Calculated properties

A freestanding 1.28-nm-diameter nanowire oriented along the [110] direction of Al-Hf compound Al₃Hf (I4/mmm) (D0₂₂ structure, 42 atoms per repeat, Al₃₁Hf₁₁, 300 K, current along the wire axis) was studied in PBEsol on rescaled r2SCAN geometries (remark: not checked against measurements), where its conductance in the ballistic limit (Fermi energy shifted by -0.2 eV) equals 5.64 G₀, its conductance in the ballistic limit (Fermi energy shifted by -0.1 eV) equals 5.59 G₀, its conductance in the ballistic limit (Fermi energy shifted by +0.1 eV) equals 6.44 G₀ and its conductance in the ballistic limit (Fermi energy shifted by +0.2 eV) equals 7.35 G₀.